## VMoN2 (R-3m)
GGA-PBEsol results
volume: 9.2 Å³ per atom

## ordered Sn0.25Si0.75C (P3m1, No. 156)
PET-OMat-S+D3(BJ) (machine-learned potential) results
shear modulus (Hill average): 144.3 GPa
Young's modulus (Hill average): 342.3 GPa
elastic constant C11: 377.4 GPa
elastic constant C12: 88.26 GPa
elastic constant C13: 60.70 GPa
elastic constant C33: 465.9 GPa

## AuCs2F4 (I4/mmm, No. 139)
GGA-PBE results
volume: 23.4 Å³ per atom

## ordered HfGe0.5Si0.5O4 (Cmm2, No. 35)
r2SCAN meta-GGA results
longest distance from O to its first shell of neighbours: 2.086 Å

## La2RuNiO6 (P4/mmm)
GGA-PBEsol results
remark: doubtful
net moment: 0.06 μB per atom

## Ni5Pt2Fe3 (C2/m, No. 12), +1.5% biaxial strain in the (001) plane
GGA-PBE results
density of states within about 0.2 eV of the Fermi level: 1.164 states/eV per atom
spin polarisation near the Fermi level: -68.58 %
largest spin moment on one atom: 2.846 μB
energy relative to the unstrained cell: 3.921 meV/atom
mean in-plane stress, positive in tension: 3.221 GPa

## Cu2MnLa (P4/mmm, No. 123)
GGA-PBEsol results
remark: not the ground state
volume: 17.0 Å³ per atom

## CuAu-type BiLi
PET-MAD-S 1.6 (machine-learned potential) results
shear modulus (Hill average): 11.64 GPa
Young's modulus (Hill average): 31.56 GPa
elastic constant C11: 90.42 GPa
elastic constant C12: 19.26 GPa
elastic constant C13: 19.82 GPa
elastic constant C33: 45.19 GPa